Calculated properties

r2SCAN meta-GGA gives Os on Hf's site in monoclinic HfO2 [P21/c] (net spin 2 μB at charge +2 and 3 μB at charge +1) (remark: a lower electronic state was found; such values missed their lab check) a relaxation energy in charge state +2, from the equilibrium geometry of charge state +1 of 1.17 eV, a S_HR in charge state +2, from the geometry of charge state +1 of 33, an effective harmonic phonon energy of the q = +2 potential energy curve in the +2/+1 configuration coordinate diagram of 30 meV, a relaxation energy in charge state +1, from the equilibrium geometry of charge state +2 of 1.51 eV, a S_HR in charge state +1, from the geometry of charge state +2 of 60 and an effective harmonic phonon energy of the q = +1 potential energy curve in the +2/+1 configuration coordinate diagram of 22 meV.